First-principles data

DFT-r2SCAN gives monoclinic LaTaN3 (C2/m, monoclinic) a lanthanum 5d occupation number per atom of 1.4, an occupied La 5d band center relative to the valence band maximum of -2.92 eV, a lanthanum 4f occupation number per atom of 0.2, an occupied La 4f band center relative to the valence band maximum of -1.83 eV, a tantalum 5d occupation number per atom of 2.8 and an occupied Ta 5d band center relative to the valence band maximum of -3.79 eV.